The boron-aluminum pair (B_Si–Al_Si) in α-quartz silicon dioxide (charge -1, spin 1/2, about C1 symmetry, nucleus: O with 1 B at 1.44 Å and 1 Si at 1.60 Å, 2.3 Å from the atom with the most spin) was studied in DD-PBE0 on HSE06 geometries (remark: HSE06, which gave the structure, may spread the hole too far), where its isotropic ¹⁷O hyperfine coupling a equals -22.5 MHz, its axial ¹⁷O hyperfine coupling b (A∥ = a + 2b) equals -9.41 MHz, its quadrupole coupling eQVzz/h of ¹⁷O equals -6.28 MHz and its net spin on the atom (in its Voronoi cell) equals 0.049 electrons. Ti on Hf's site next to a vacancy of O in monoclinic HfO2 (space group P21/c) (charge -2, spin 1, on the O site with 4 Hf at a mean 2.20 Å, about C1 symmetry, nucleus: O with 2 Hf at 1.98 to 2.04 Å and 1 Ti at 2.17 Å, 2.17 Å from the atom with the most spin) was studied in r2SCAN on HSE06 geometries (remark: in a test radical the isotropic part was over 25% off the all-electron value), where its isotropic ¹⁷O hyperfine coupling a equals 0.45 MHz and its axial ¹⁷O hyperfine coupling b (A∥ = a + 2b) equals -0.65 MHz.